Simulation summary

CsOsRe₂Se₄Cl₃ (Cc, monoclinic) | r²SCAN+rVV10 | ΔHf: -0.9 eV per atom
MgAg₆Al₃ (P2₁/m, monoclinic) | r2SCAN | ΔHf: -0.1 eV per atom
AgMg₂GaTe₄ (I4̄, tetragonal) | HSE06 | ΔHf: -0.7 eV per atom
HfZr3N4 (R-3m) | PBEsol | ΔHf: -1.9 eV per atom